DFT results

wurtzite CdSe (P63mc), interstitial H
functional: HSE
minimum H–Se interatomic distance in charge state +1: 1.47 angstrom